First-principles data

With PBE0-D3(BJ)//ωB97X-D3(BJ), we obtain for the reactant complex of the gas-phase reaction CH3C(O)OH + Si(O)(OSiH3)2 → Si(OH)(OSiH3)2(OC(O)(CH3)) (singlet; second reactant: a molecular model of a silanone, which is an Si=O; surface modeled: silica) (remark: not checked against measurements) an enthalpy minus the summed enthalpies of the isolated reactants, all at 298 K of -129.2 kJ/mol.